DFT results

crystal, symmetry, theory, result
CsBiSiS4, P21/c, r2SCAN+rVV10, mean Bader basin volume (Cs) 38.6 Å³; mean Bader basin volume (Bi) 22.1 Å³; mean Bader basin volume (Si) 5.5 Å³; mean Bader basin volume (S) 32.2 Å³
CsBi2S4, P-1, r2SCAN+rVV10, mean Bader basin volume (Cs) 35.5 Å³; mean Bader basin volume (Bi) 22.7 Å³; mean Bader basin volume (S) 30.7 Å³